Computed values

Formula, Case, Functional, Remark, Transition level above valence band of Si (+1/0) [eV], Transition level below conduction band of Si (+1/0) [eV], Transition level above valence band of amorphous SiO2 (+1/0) [eV], Transition level below conduction band of amorphous SiO2 (+1/0) [eV], Transition level above valence band of Si (0/-1) [eV], Transition level below conduction band of Si (0/-1) [eV]
near-interface H interstitial in SiO₂/Si(111), "0.1 Å into the amorphous SiO2 from interface 2, bonded to 2 Si at charge +1, bonded to 1 Si at charge -1", HSE06 hybrid DFT, one site in one model; a metastable level; this method missed its lab check, 0.94, 0.19, 4.58, 2.89, 0.85, 0.27